Computed values

Cu (Fm-3m, no. 225), under a constant hydrostatic pressure of 4 GPa, in shear on (111) along [11-2], other stresses relaxed, stress and strain counted from the hydrostatic state
functional: r2SCAN
volume change (at 15.8% shear strain): 0.3 %
volume change (at 17.5% shear strain): 0.3 %

bare Ru(0001) surface, ordered monolayer of the sulfonic acid C8H18O3S (R-SO3H → RSO3* + ½ H2, R = octyl)
functional: r2SCAN+rVV10 on rev-vdW-DF2 geometries
remark: this kind of calculation missed its lab check
packing density with the lowest energy per molecule (out of 3.17, 3.97 and 4.54): 4.54 molecules/nm²